Relaxed structures from a DFT study of these cases:
- a 2-atom Mn cluster on bare NiAl(110)
- a single Mn adatom on bare NiAl(110)
- a 3-atom Mn cluster on bare NiAl(110)
- a 4-atom Mn cluster on bare NiAl(110)
- a 5-atom Mn cluster on bare NiAl(110)
- a 6-atom Mn cluster on bare NiAl(110)

They can include metastable forms and reference structures, such as a clean host or a free molecule. Learned potentials proposed many of the starting structures, and made any amorphous part.

A slab (Al32Mn4Ni32, net moment 9.3 μB), relaxed in r2SCAN+rVV10 with the first 32 atoms held:
68
Lattice="11.4299 0 0 -5.7149 8.0822 0 0 0 24.6" pbc="T T F"
Al 1.429 0 2
Al 4.286 0 2
Al 7.144 0 2
Al 10.001 0 2
Ni 0 2.021 2
Ni 2.858 2.021 2
Ni 5.715 2.021 2
Ni 8.572 2.021 2
Al -1.429 4.041 2
Al 1.429 4.041 2
Al 4.286 4.041 2
Al 7.144 4.041 2
Ni -2.858 6.062 2
Ni 0 6.062 2
Ni 2.858 6.062 2
Ni 5.715 6.062 2
Ni 0 0 4.021
Ni 2.858 0 4.021
Ni 5.715 0 4.021
Ni 8.572 0 4.021
Al -1.429 2.021 4.021
Al 1.429 2.021 4.021
Al 4.286 2.021 4.021
Al 7.144 2.021 4.021
Ni -2.858 4.041 4.021
Ni 0 4.041 4.021
Ni 2.858 4.041 4.021
Ni 5.715 4.041 4.021
Al -4.286 6.062 4.021
Al -1.429 6.062 4.021
Al 1.429 6.062 4.021
Al 4.286 6.062 4.021
Ni -0.02 2.012 6.011
Ni 2.86 2.006 6.029
Ni 5.736 2.002 6.026
Ni 8.569 1.999 6.032
Al -1.435 4.042 6.033
Al 1.427 4.038 6.024
Al 4.288 4.035 6.035
Al 7.146 4.035 6.031
Ni -2.86 6.065 6.033
Ni 0.005 6.061 6.043
Ni 2.853 6.055 6.041
Ni 5.716 6.062 6.044
Al -4.298 8.071 6.034
Al -1.42 8.067 6.04
Al 1.435 8.069 6.04
Al 4.286 8.069 6.058
Ni 8.555 4.022 7.946
Ni -0.005 4.052 7.941
Al 1.38 2.039 8.009
Al 4.333 2.032 8.042
Ni 2.836 4.026 8.001
Ni 5.746 4.019 7.952
Ni -2.873 8.034 7.994
Ni 0.016 8.041 8.007
Ni 2.858 8.063 8.03
Al -1.434 2.061 8.099
Al 4.279 5.987 8.116
Ni 5.727 8.037 8.074
Al 7.155 1.997 8.171
Al -1.435 6.019 8.153
Al 1.435 6.045 8.171
Al 7.15 6.008 8.163
Mn 10.016 0.014 10.012
Mn 4.279 0.263 10.013
Mn 1.508 0.309 10.099
Mn 2.899 2.733 10.133

A slab (Al32Mn4Ni32, net moment 10 μB), relaxed in r2SCAN+rVV10 with the first 32 atoms held:
68
Lattice="11.4299 0 0 -5.7149 8.0822 0 0 0 24.6" pbc="T T F"
Al 1.429 0 2
Al 4.286 0 2
Al 7.144 0 2
Al 10.001 0 2
Ni 0 2.021 2
Ni 2.858 2.021 2
Ni 5.715 2.021 2
Ni 8.572 2.021 2
Al -1.429 4.041 2
Al 1.429 4.041 2
Al 4.286 4.041 2
Al 7.144 4.041 2
Ni -2.858 6.062 2
Ni 0 6.062 2
Ni 2.858 6.062 2
Ni 5.715 6.062 2
Ni 0 0 4.021
Ni 2.858 0 4.021
Ni 5.715 0 4.021
Ni 8.572 0 4.021
Al -1.429 2.021 4.021
Al 1.429 2.021 4.021
Al 4.286 2.021 4.021
Al 7.144 2.021 4.021
Ni -2.858 4.041 4.021
Ni 0 4.041 4.021
Ni 2.858 4.041 4.021
Ni 5.715 4.041 4.021
Al -4.286 6.062 4.021
Al -1.429 6.062 4.021
Al 1.429 6.062 4.021
Al 4.286 6.062 4.021
Ni 0.014 2.013 6.027
Ni 2.858 2.017 6.027
Ni 5.702 2.013 6.03
Ni 8.571 2.026 6.03
Al -1.42 4.046 6.03
Al 1.432 4.041 6.04
Al 4.284 4.043 6.039
Al 7.134 4.048 6.029
Ni -2.858 6.057 6.029
Ni 0 6.068 6.024
Ni 2.858 6.069 6.037
Ni 5.715 6.069 6.028
Al -4.278 8.078 6.035
Al -1.436 8.079 6.035
Al 1.43 8.081 6.044
Al 4.285 8.08 6.045
Ni 0.011 4.046 7.957
Ni 2.856 4.017 7.957
Ni 5.703 4.045 7.951
Ni -2.857 4.078 7.966
Ni 2.855 8.04 8.04
Ni -5.698 8.062 7.993
Ni -2.856 8.079 7.956
Ni -0.013 8.063 7.992
Al -1.398 2.047 8.058
Al 7.115 2.053 8.066
Al 1.425 6.021 8.139
Al 4.292 6.021 8.143
Al 1.431 2.01 8.156
Al 4.285 2.013 8.155
Al -1.428 6.065 8.153
Al 7.141 6.063 8.153
Mn 7.055 0.213 10.033
Mn 10.092 0.214 10.027
Mn 8.593 2.993 10.132
Mn 8.565 1.108 11.992

A slab (Al32Mn4Ni32, net moment 0.1 μB), relaxed in r2SCAN+rVV10 with the first 32 atoms held:
68
Lattice="11.4299 0 0 -5.7149 8.0822 0 0 0 24.6" pbc="T T F"
Al 1.429 0 2
Al 4.286 0 2
Al 7.144 0 2
Al 10.001 0 2
Ni 0 2.021 2
Ni 2.858 2.021 2
Ni 5.715 2.021 2
Ni 8.572 2.021 2
Al -1.429 4.041 2
Al 1.429 4.041 2
Al 4.286 4.041 2
Al 7.144 4.041 2
Ni -2.858 6.062 2
Ni 0 6.062 2
Ni 2.858 6.062 2
Ni 5.715 6.062 2
Ni 0 0 4.021
Ni 2.858 0 4.021
Ni 5.715 0 4.021
Ni 8.572 0 4.021
Al -1.429 2.021 4.021
Al 1.429 2.021 4.021
Al 4.286 2.021 4.021
Al 7.144 2.021 4.021
Ni -2.858 4.041 4.021
Ni 0 4.041 4.021
Ni 2.858 4.041 4.021
Ni 5.715 4.041 4.021
Al -4.286 6.062 4.021
Al -1.429 6.062 4.021
Al 1.429 6.062 4.021
Al 4.286 6.062 4.021
Al 1.445 0.007 6.041
Al 7.121 0.009 6.029
Al 10.005 0.013 6.026
Ni 0.01 2.02 6.025
Ni 2.866 2.026 6.035
Ni 5.705 2.031 6.038
Ni 8.565 2.017 6.027
Al -1.427 4.036 6.036
Al 4.281 4.046 6.049
Al 7.147 4.04 6.041
Ni -2.847 6.064 6.024
Ni -0.009 6.063 6.024
Ni 2.833 6.074 6.013
Ni 5.737 6.071 6.015
Al 4.287 0.007 6.069
Al 1.434 4.041 6.055
Ni 0.026 0.044 7.988
Ni 2.844 0.002 7.992
Ni 5.728 0.002 7.99
Ni 8.54 0.058 7.951
Ni -2.831 4.039 7.953
Ni -0.021 4.038 7.957
Ni 2.871 4.046 8.047
Ni 5.718 4.043 8
Al 4.276 6.107 7.973
Al -4.261 6.035 8.109
Al 1.405 6.045 8.107
Al -1.429 2.034 8.155
Al 1.436 2.043 8.156
Al 4.289 2.005 8.179
Al 7.139 2.045 8.154
Al -1.427 6.068 8.152
Mn 4.401 4.42 10.033
Mn 2.929 7.213 10.129
Mn 5.604 7.063 10.167
Mn 3.905 5.883 12.161

A slab (Al32Mn4Ni32, net moment 0.9 μB), relaxed in r2SCAN+rVV10 with the first 32 atoms held:
68
Lattice="11.4299 0 0 -5.7149 8.0822 0 0 0 24.6" pbc="T T F"
Al 1.429 0 2
Al 4.286 0 2
Al 7.144 0 2
Al 10.001 0 2
Ni 0 2.021 2
Ni 2.858 2.021 2
Ni 5.715 2.021 2
Ni 8.572 2.021 2
Al -1.429 4.041 2
Al 1.429 4.041 2
Al 4.286 4.041 2
Al 7.144 4.041 2
Ni -2.858 6.062 2
Ni 0 6.062 2
Ni 2.858 6.062 2
Ni 5.715 6.062 2
Ni 0 0 4.021
Ni 2.858 0 4.021
Ni 5.715 0 4.021
Ni 8.572 0 4.021
Al -1.429 2.021 4.021
Al 1.429 2.021 4.021
Al 4.286 2.021 4.021
Al 7.144 2.021 4.021
Ni -2.858 4.041 4.021
Ni 0 4.041 4.021
Ni 2.858 4.041 4.021
Ni 5.715 4.041 4.021
Al -4.286 6.062 4.021
Al -1.429 6.062 4.021
Al 1.429 6.062 4.021
Al 4.286 6.062 4.021
Ni 0.004 2.01 6.031
Ni 2.835 2.013 6.008
Ni 5.697 2.019 5.991
Ni 8.598 2.026 6.014
Al -1.408 4.041 6.022
Al 1.425 4.042 6.049
Al 7.135 4.048 6.029
Al 4.28 4.051 6.039
Ni -2.852 6.053 6.028
Ni 0.003 6.065 6.037
Ni 2.853 6.067 6.036
Ni 5.716 6.057 6.038
Al -4.282 8.071 6.047
Al -1.434 8.073 6.04
Al 1.436 8.08 6.027
Al 4.288 8.077 6.046
Ni -2.823 4.056 7.946
Al 7.125 2.042 7.955
Al 4.239 2.06 7.996
Ni -0.008 4.012 7.968
Ni 2.835 4.054 7.964
Ni 5.71 4.075 8.014
Ni 0.012 8.035 8.006
Ni -5.699 8.068 7.957
Ni -2.84 8.069 8.023
Ni 2.842 8.058 8.007
Al 1.434 2.007 8.149
Al 10 1.981 8.136
Al 4.283 6.067 8.147
Al -1.431 6.031 8.151
Al 1.424 6.027 8.167
Al -4.268 6.066 8.162
Mn 4.398 0.285 10.023
Mn 7.253 0.48 10.059
Mn 5.673 2.779 10.155
Mn 8.318 3.229 10.162

A slab (Al32Mn4Ni32, net moment 10 μB), relaxed in r2SCAN+rVV10 with the first 32 atoms held:
68
Lattice="11.4299 0 0 -5.7149 8.0822 0 0 0 24.6" pbc="T T F"
Al 1.429 0 2
Al 4.286 0 2
Al 7.144 0 2
Al 10.001 0 2
Ni 0 2.021 2
Ni 2.858 2.021 2
Ni 5.715 2.021 2
Ni 8.572 2.021 2
Al -1.429 4.041 2
Al 1.429 4.041 2
Al 4.286 4.041 2
Al 7.144 4.041 2
Ni -2.858 6.062 2
Ni 0 6.062 2
Ni 2.858 6.062 2
Ni 5.715 6.062 2
Ni 0 0 4.021
Ni 2.858 0 4.021
Ni 5.715 0 4.021
Ni 8.572 0 4.021
Al -1.429 2.021 4.021
Al 1.429 2.021 4.021
Al 4.286 2.021 4.021
Al 7.144 2.021 4.021
Ni -2.858 4.041 4.021
Ni 0 4.041 4.021
Ni 2.858 4.041 4.021
Ni 5.715 4.041 4.021
Al -4.286 6.062 4.021
Al -1.429 6.062 4.021
Al 1.429 6.062 4.021
Al 4.286 6.062 4.021
Al 4.261 0.012 6.039
Al 7.178 0.01 5.992
Al 10.007 0.006 6.042
Ni 0.004 2.028 6.036
Ni 2.848 2.021 6.045
Ni 5.711 2.022 6.023
Ni 8.585 2.039 6.045
Al -1.423 4.045 6.043
Al 1.424 4.044 6.045
Al 4.272 4.037 6.031
Al 7.144 4.037 6.042
Ni -2.867 6.062 5.999
Ni 0.021 6.076 6.019
Ni 2.856 6.06 6.026
Ni 5.692 6.056 6.01
Al 1.435 0.009 6.061
Ni 5.787 0.031 7.89
Ni 2.854 8.07 7.946
Ni 11.407 0.016 7.969
Ni 0.001 4.036 8.019
Ni 2.85 4.048 7.955
Ni 5.682 4.032 7.984
Al -1.42 6.086 7.979
Al 7.08 6.089 7.994
Ni 2.87 0.014 8.115
Al 7.137 1.996 8.124
Ni 8.577 4.018 8.069
Al 4.274 6.064 8.146
Al 1.425 2.03 8.163
Al 4.292 2.038 8.154
Al 10.007 1.995 8.159
Al 1.415 6.057 8.158
Mn 7.045 4.186 10.002
Mn -0.818 7.795 10.018
Mn -1.416 4.441 10.062
Mn -3.103 6.579 10.225

A slab (Al32Mn4Ni32, net moment 0.7 μB), relaxed in r2SCAN+rVV10 with the first 32 atoms held:
68
Lattice="11.4299 0 0 -5.7149 8.0822 0 0 0 24.6" pbc="T T F"
Al 1.429 0 2
Al 4.286 0 2
Al 7.144 0 2
Al 10.001 0 2
Ni 0 2.021 2
Ni 2.858 2.021 2
Ni 5.715 2.021 2
Ni 8.572 2.021 2
Al -1.429 4.041 2
Al 1.429 4.041 2
Al 4.286 4.041 2
Al 7.144 4.041 2
Ni -2.858 6.062 2
Ni 0 6.062 2
Ni 2.858 6.062 2
Ni 5.715 6.062 2
Ni 0 0 4.021
Ni 2.858 0 4.021
Ni 5.715 0 4.021
Ni 8.572 0 4.021
Al -1.429 2.021 4.021
Al 1.429 2.021 4.021
Al 4.286 2.021 4.021
Al 7.144 2.021 4.021
Ni -2.858 4.041 4.021
Ni 0 4.041 4.021
Ni 2.858 4.041 4.021
Ni 5.715 4.041 4.021
Al -4.286 6.062 4.021
Al -1.429 6.062 4.021
Al 1.429 6.062 4.021
Al 4.286 6.062 4.021
Al 1.439 0.008 6.032
Al 4.286 0 6.042
Al 7.142 0.002 6.046
Al 9.994 0.01 6.022
Ni 0.003 2.023 6.027
Ni 2.86 2.026 6.03
Ni 5.711 2.026 6.022
Ni 8.575 2.029 6.025
Al -1.424 4.04 6.042
Al 4.277 4.039 6.027
Al 7.15 4.04 6.028
Ni -2.853 6.055 6.032
Ni -0.004 6.055 6.027
Ni 2.832 6.059 5.999
Ni 5.734 6.067 6.013
Al 1.433 4.038 6.057
Ni -0.003 0.049 7.967
Ni 2.865 0.011 7.955
Ni 8.58 0.006 7.96
Ni -0.001 4.045 7.958
Ni 2.895 4.033 8.034
Ni 5.715 4.016 7.971
Ni 8.556 4.027 7.999
Al 4.247 6.09 7.967
Ni -0.009 8.054 7.953
Al 1.433 2.036 8.148
Al 7.141 1.97 8.119
Al -4.275 6.105 8.104
Al 1.432 6.054 8.144
Al -1.435 2.036 8.151
Al 4.294 1.986 8.157
Al -1.441 6.051 8.153
Mn 7.167 4.155 10.018
Mn 4.44 4.386 10.051
Mn 5.488 7.062 10.112
Mn 6.326 5.538 12.059

A slab (Al32Mn4Ni32, net moment 9.8 μB), relaxed in r2SCAN+rVV10 with the first 32 atoms held:
68
Lattice="11.4299 0 0 -5.7149 8.0822 0 0 0 24.6" pbc="T T F"
Al 1.429 0 2
Al 4.286 0 2
Al 7.144 0 2
Al 10.001 0 2
Ni 0 2.021 2
Ni 2.858 2.021 2
Ni 5.715 2.021 2
Ni 8.572 2.021 2
Al -1.429 4.041 2
Al 1.429 4.041 2
Al 4.286 4.041 2
Al 7.144 4.041 2
Ni -2.858 6.062 2
Ni 0 6.062 2
Ni 2.858 6.062 2
Ni 5.715 6.062 2
Ni 0 0 4.021
Ni 2.858 0 4.021
Ni 5.715 0 4.021
Ni 8.572 0 4.021
Al -1.429 2.021 4.021
Al 1.429 2.021 4.021
Al 4.286 2.021 4.021
Al 7.144 2.021 4.021
Ni -2.858 4.041 4.021
Ni 0 4.041 4.021
Ni 2.858 4.041 4.021
Ni 5.715 4.041 4.021
Al -4.286 6.062 4.021
Al -1.429 6.062 4.021
Al 1.429 6.062 4.021
Al 4.286 6.062 4.021
Ni 0.014 2.012 6.025
Ni 2.858 2.017 6.024
Ni 5.702 2.013 6.027
Ni 8.572 2.026 6.027
Al -1.419 4.045 6.028
Al 1.431 4.041 6.039
Al 4.284 4.042 6.038
Al 7.133 4.046 6.028
Ni -2.858 6.057 6.026
Ni 0 6.068 6.021
Ni 2.858 6.069 6.035
Ni 5.715 6.069 6.024
Al -4.278 8.078 6.033
Al -1.437 8.079 6.034
Al 1.431 8.081 6.043
Al 4.284 8.081 6.044
Ni 5.702 4.045 7.949
Ni 0.011 4.045 7.953
Ni 2.856 4.017 7.954
Ni -2.857 4.079 7.962
Ni 2.855 8.037 8.037
Ni -5.698 8.061 7.989
Ni -2.857 8.079 7.952
Ni -0.013 8.062 7.988
Al -1.398 2.048 8.055
Al 7.115 2.052 8.062
Al 1.424 6.02 8.135
Al 4.291 6.02 8.138
Al -4.288 6.063 8.148
Al -1.428 6.065 8.148
Al 1.431 2.01 8.152
Al 4.285 2.011 8.151
Mn 7.053 0.21 10.027
Mn 10.093 0.213 10.023
Mn 8.589 2.997 10.125
Mn 8.568 1.115 11.993

A slab (Al32Mn4Ni32, net moment 9.1 μB), relaxed in RPBE with the first 32 atoms held:
68
Lattice="11.4299 0 0 -5.7149 8.0822 0 0 0 24.6" pbc="T T F"
Al 1.429 0 2
Al 4.286 0 2
Al 7.144 0 2
Al 10.001 0 2
Ni 0 2.021 2
Ni 2.858 2.021 2
Ni 5.715 2.021 2
Ni 8.572 2.021 2
Al -1.429 4.041 2
Al 1.429 4.041 2
Al 4.286 4.041 2
Al 7.144 4.041 2
Ni -2.858 6.062 2
Ni 0 6.062 2
Ni 2.858 6.062 2
Ni 5.715 6.062 2
Ni 0 0 4.021
Ni 2.858 0 4.021
Ni 5.715 0 4.021
Ni 8.572 0 4.021
Al -1.429 2.021 4.021
Al 1.429 2.021 4.021
Al 4.286 2.021 4.021
Al 7.144 2.021 4.021
Ni -2.858 4.041 4.021
Ni 0 4.041 4.021
Ni 2.858 4.041 4.021
Ni 5.715 4.041 4.021
Al -4.286 6.062 4.021
Al -1.429 6.062 4.021
Al 1.429 6.062 4.021
Al 4.286 6.062 4.021
Al 1.435 0.008 6.145
Al 4.262 0.013 6.117
Al 7.172 0.013 6.075
Al 10.008 0.006 6.125
Ni 0.007 2.024 6.099
Ni 2.848 2.021 6.109
Ni 5.708 2.021 6.102
Ni 8.586 2.038 6.118
Al -1.419 4.041 6.119
Al 1.426 4.045 6.124
Al 4.273 4.038 6.114
Al 7.142 4.033 6.127
Ni -2.871 6.059 6.054
Ni 0.022 6.078 6.086
Ni 2.856 6.063 6.094
Ni 5.698 6.056 6.078
Ni 5.775 0.042 8.046
Ni 11.406 0.015 8.128
Ni 2.848 4.046 8.111
Al -1.432 6.074 8.086
Al 7.085 6.08 8.13
Ni 2.854 8.073 8.101
Ni 0.017 4.029 8.168
Ni 5.668 4.027 8.15
Ni 8.594 4.002 8.22
Ni 2.87 0.014 8.291
Al 1.429 2.023 8.315
Al 4.286 2.026 8.327
Al 7.142 2.008 8.286
Al 10.011 1.999 8.326
Al 1.412 6.061 8.335
Al 4.271 6.065 8.303
Mn 7.079 4.241 10.179
Mn -1.418 4.577 10.244
Mn -0.781 7.533 10.188
Mn -3.136 6.589 10.384

A slab (Al32Mn4Ni32, net moment 0.7 μB), relaxed in RPBE with the first 32 atoms held:
68
Lattice="11.4299 0 0 -5.7149 8.0822 0 0 0 24.6" pbc="T T F"
Al 1.429 0 2
Al 4.286 0 2
Al 7.144 0 2
Al 10.001 0 2
Ni 0 2.021 2
Ni 2.858 2.021 2
Ni 5.715 2.021 2
Ni 8.572 2.021 2
Al -1.429 4.041 2
Al 1.429 4.041 2
Al 4.286 4.041 2
Al 7.144 4.041 2
Ni -2.858 6.062 2
Ni 0 6.062 2
Ni 2.858 6.062 2
Ni 5.715 6.062 2
Ni 0 0 4.021
Ni 2.858 0 4.021
Ni 5.715 0 4.021
Ni 8.572 0 4.021
Al -1.429 2.021 4.021
Al 1.429 2.021 4.021
Al 4.286 2.021 4.021
Al 7.144 2.021 4.021
Ni -2.858 4.041 4.021
Ni 0 4.041 4.021
Ni 2.858 4.041 4.021
Ni 5.715 4.041 4.021
Al -4.286 6.062 4.021
Al -1.429 6.062 4.021
Al 1.429 6.062 4.021
Al 4.286 6.062 4.021
Al 1.433 0.005 6.117
Al 4.289 0.004 6.115
Al 7.14 0.007 6.121
Al 10 0.009 6.111
Ni 0.004 2.019 6.094
Ni 2.856 2.026 6.094
Ni 5.712 2.034 6.095
Ni 8.575 2.029 6.094
Al -1.423 4.041 6.123
Al 1.43 4.04 6.134
Al 4.271 4.042 6.102
Al 7.155 4.041 6.111
Ni -2.851 6.06 6.096
Ni -0.002 6.059 6.086
Ni 2.836 6.064 6.067
Ni 5.729 6.061 6.088
Ni 2.876 0.014 8.097
Ni 8.559 0.014 8.108
Ni 0.001 4.043 8.112
Ni 5.705 4.016 8.108
Al 4.241 6.091 8.117
Ni -0.005 8.062 8.103
Ni 0.004 0.034 8.15
Ni 2.874 4.031 8.187
Ni 8.569 4.029 8.162
Al -4.255 6.098 8.249
Al -1.431 2.03 8.3
Al 1.434 2.03 8.302
Al 4.291 1.991 8.307
Al 7.14 1.989 8.289
Al -1.431 6.054 8.301
Al 1.427 6.056 8.296
Mn 7.093 4.219 10.203
Mn 4.414 4.369 10.232
Mn 5.546 6.838 10.283
Mn 6.282 5.452 12.252

A slab (Al32Mn5Ni32, net moment 5.4 μB), relaxed in r2SCAN+rVV10 with the first 32 atoms held:
69
Lattice="11.4299 0 0 -5.7149 8.0822 0 0 0 24.6" pbc="T T F"
Al 1.429 0 2
Al 4.286 0 2
Al 7.144 0 2
Al 10.001 0 2
Ni 0 2.021 2
Ni 2.858 2.021 2
Ni 5.715 2.021 2
Ni 8.572 2.021 2
Al -1.429 4.041 2
Al 1.429 4.041 2
Al 4.286 4.041 2
Al 7.144 4.041 2
Ni -2.858 6.062 2
Ni 0 6.062 2
Ni 2.858 6.062 2
Ni 5.715 6.062 2
Ni 0 0 4.021
Ni 2.858 0 4.021
Ni 5.715 0 4.021
Ni 8.572 0 4.021
Al -1.429 2.021 4.021
Al 1.429 2.021 4.021
Al 4.286 2.021 4.021
Al 7.144 2.021 4.021
Ni -2.858 4.041 4.021
Ni 0 4.041 4.021
Ni 2.858 4.041 4.021
Ni 5.715 4.041 4.021
Al -4.286 6.062 4.021
Al -1.429 6.062 4.021
Al 1.429 6.062 4.021
Al 4.286 6.062 4.021
Ni 0.015 2.003 6.036
Ni 2.837 2.008 6.02
Ni 5.7 2.018 6.004
Ni 8.592 2.015 6.013
Al -1.423 4.043 6.043
Al 1.426 4.042 6.039
Al 4.277 4.047 6.031
Al 7.143 4.043 6.034
Ni -2.857 6.052 6.048
Ni -0.003 6.066 6.048
Ni 5.719 6.054 6.047
Al -4.278 8.066 6.044
Al -1.436 8.069 6.049
Al 1.429 8.07 6.025
Al 4.291 8.068 6.046
Ni 2.856 6.065 6.051
Al 4.244 2.048 8.012
Al 7.138 2.013 7.964
Ni 0.023 4.029 7.968
Ni 2.827 4.032 7.959
Ni 5.704 4.045 7.996
Ni 8.566 4.039 8.008
Ni 0.014 8.032 8.025
Ni 2.847 8.025 8.022
Ni 5.733 8.045 8.007
Ni -2.85 8.057 8.041
Al -1.388 2.041 8.061
Al 1.435 1.996 8.174
Al -1.435 6.019 8.171
Al 1.425 6.017 8.178
Al 4.293 6.019 8.152
Al 7.148 6.048 8.179
Mn 4.399 0.308 10.042
Mn 10.022 0.261 10.01
Mn 7.207 0.363 10.093
Mn 5.781 2.79 10.135
Mn 8.57 2.726 10.168

A slab (Al32Mn5Ni32, net moment 14.8 μB), relaxed in r2SCAN+rVV10 with the first 32 atoms held:
69
Lattice="11.4299 0 0 -5.7149 8.0822 0 0 0 24.6" pbc="T T F"
Al 1.429 0 2
Al 4.286 0 2
Al 7.144 0 2
Al 10.001 0 2
Ni 0 2.021 2
Ni 2.858 2.021 2
Ni 5.715 2.021 2
Ni 8.572 2.021 2
Al -1.429 4.041 2
Al 1.429 4.041 2
Al 4.286 4.041 2
Al 7.144 4.041 2
Ni -2.858 6.062 2
Ni 0 6.062 2
Ni 2.858 6.062 2
Ni 5.715 6.062 2
Ni 0 0 4.021
Ni 2.858 0 4.021
Ni 5.715 0 4.021
Ni 8.572 0 4.021
Al -1.429 2.021 4.021
Al 1.429 2.021 4.021
Al 4.286 2.021 4.021
Al 7.144 2.021 4.021
Ni -2.858 4.041 4.021
Ni 0 4.041 4.021
Ni 2.858 4.041 4.021
Ni 5.715 4.041 4.021
Al -4.286 6.062 4.021
Al -1.429 6.062 4.021
Al 1.429 6.062 4.021
Al 4.286 6.062 4.021
Al 1.42 0.004 6.015
Al 10.012 0.004 6.014
Ni 2.857 2.021 6.04
Ni 8.572 2.021 6.037
Al 4.294 4.038 6.016
Al 7.133 4.038 6.015
Ni -2.87 6.061 6.032
Ni 0 6.062 6.009
Ni 2.87 6.064 6.032
Ni 5.715 6.062 6.032
Al 4.296 0.004 6.056
Al 7.132 0.004 6.056
Ni 0.002 2.031 6.056
Ni 5.713 2.011 6.056
Al -1.417 4.038 6.055
Al 1.419 4.038 6.055
Ni 5.715 4.06 7.942
Ni 5.715 8.064 7.941
Ni 2.808 0.011 7.973
Ni 8.623 0.014 7.971
Ni 2.905 4.032 7.975
Ni 8.523 4.028 7.972
Al -1.477 6.063 8.03
Al 1.478 6.062 8.03
Ni 5.715 0.012 8.148
Al 1.436 1.986 8.136
Al 9.999 1.987 8.134
Al 4.279 2.056 8.137
Al 7.146 2.056 8.134
Ni 0 4.03 8.144
Al 4.289 6.063 8.162
Al 7.141 6.061 8.162
Mn -1.664 4.117 10.026
Mn 1.657 4.109 10.035
Mn -1.666 8.016 10.035
Mn 1.672 8.011 10.026
Mn 0 6.068 10.204

A slab (Al32Mn5Ni32, net moment 4.8 μB), relaxed in r2SCAN+rVV10 with the first 32 atoms held:
69
Lattice="11.4299 0 0 -5.7149 8.0822 0 0 0 24.6" pbc="T T F"
Al 1.429 0 2
Al 4.286 0 2
Al 7.144 0 2
Al 10.001 0 2
Ni 0 2.021 2
Ni 2.858 2.021 2
Ni 5.715 2.021 2
Ni 8.572 2.021 2
Al -1.429 4.041 2
Al 1.429 4.041 2
Al 4.286 4.041 2
Al 7.144 4.041 2
Ni -2.858 6.062 2
Ni 0 6.062 2
Ni 2.858 6.062 2
Ni 5.715 6.062 2
Ni 0 0 4.021
Ni 2.858 0 4.021
Ni 5.715 0 4.021
Ni 8.572 0 4.021
Al -1.429 2.021 4.021
Al 1.429 2.021 4.021
Al 4.286 2.021 4.021
Al 7.144 2.021 4.021
Ni -2.858 4.041 4.021
Ni 0 4.041 4.021
Ni 2.858 4.041 4.021
Ni 5.715 4.041 4.021
Al -4.286 6.062 4.021
Al -1.429 6.062 4.021
Al 1.429 6.062 4.021
Al 4.286 6.062 4.021
Al 1.428 0.011 6.017
Al 9.997 0.011 6.031
Ni -0.009 2.031 6.046
Ni 2.858 2.02 6.034
Ni 5.725 2.012 6.047
Ni 8.572 2.022 6.045
Al -1.434 4.044 6.048
Al 1.425 4.043 6.037
Al 4.287 4.029 6.024
Al 7.148 4.032 6.027
Ni -2.846 6.065 6.029
Ni 0 6.063 6.049
Ni 2.849 6.059 6.03
Ni 5.709 6.062 5.993
Al -1.422 8.081 6.033
Al 1.438 8.08 6.054
Ni 2.845 0.012 7.982
Ni 0.013 0.064 7.994
Ni 2.871 4.03 7.99
Ni 5.711 3.973 7.994
Ni 8.539 4.041 8.015
Ni 0.003 4.073 7.958
Al 4.299 6.053 8.02
Al 7.114 6.067 7.999
Ni -0.004 8.052 7.96
Ni 2.896 8.079 8.024
Al 4.277 1.97 8.146
Al 1.436 2.07 8.15
Al 7.16 1.972 8.178
Al -1.44 2.068 8.169
Al -1.466 6.062 8.174
Al 1.456 6.063 8.168
Mn 4.248 4.237 10.028
Mn 7.082 4.333 10.046
Mn 4.406 7.836 10.043
Mn -4.191 7.854 10.024
Mn 5.718 6.066 11.535

A slab (Al32Mn5Ni32, net moment 4.2 μB), relaxed in r2SCAN+rVV10 with the first 32 atoms held:
69
Lattice="11.4299 0 0 -5.7149 8.0822 0 0 0 24.6" pbc="T T F"
Al 1.429 0 2
Al 4.286 0 2
Al 7.144 0 2
Al 10.001 0 2
Ni 0 2.021 2
Ni 2.858 2.021 2
Ni 5.715 2.021 2
Ni 8.572 2.021 2
Al -1.429 4.041 2
Al 1.429 4.041 2
Al 4.286 4.041 2
Al 7.144 4.041 2
Ni -2.858 6.062 2
Ni 0 6.062 2
Ni 2.858 6.062 2
Ni 5.715 6.062 2
Ni 0 0 4.021
Ni 2.858 0 4.021
Ni 5.715 0 4.021
Ni 8.572 0 4.021
Al -1.429 2.021 4.021
Al 1.429 2.021 4.021
Al 4.286 2.021 4.021
Al 7.144 2.021 4.021
Ni -2.858 4.041 4.021
Ni 0 4.041 4.021
Ni 2.858 4.041 4.021
Ni 5.715 4.041 4.021
Al -4.286 6.062 4.021
Al -1.429 6.062 4.021
Al 1.429 6.062 4.021
Al 4.286 6.062 4.021
Ni 0.037 2.019 6.023
Ni 2.856 1.997 6.034
Ni 5.678 2.018 6.02
Ni 8.573 2.043 6.043
Al -1.412 4.042 6.037
Al 1.46 4.042 6.007
Al 4.256 4.041 6.008
Al 7.127 4.041 6.037
Ni -2.858 6.041 6.043
Ni 0.037 6.065 6.02
Ni 2.859 6.086 6.035
Ni 5.678 6.064 6.023
Al 7.155 0.015 6.062
Al 9.992 0.015 6.061
Al -4.277 8.068 6.06
Al -1.44 8.069 6.062
Ni 0 0.001 7.967
Ni 5.715 0.001 7.973
Al -1.344 2.029 8.05
Ni -2.858 4.042 8.023
Ni 0.108 4.044 7.959
Ni 2.858 4.042 7.953
Ni 5.607 4.039 7.959
Al -1.348 6.054 8.049
Al 7.059 6.055 8.05
Ni 8.572 0.066 8.088
Al 7.063 2.029 8.05
Ni -2.857 8.018 8.087
Al 1.458 2.002 8.161
Al 4.255 2.002 8.162
Al 1.46 6.081 8.162
Al 4.257 6.082 8.162
Mn -1.253 4.047 9.982
Mn 6.969 4.038 9.982
Mn 8.576 1.723 10.192
Mn -2.861 6.364 10.191
Mn -2.857 4.044 11.96
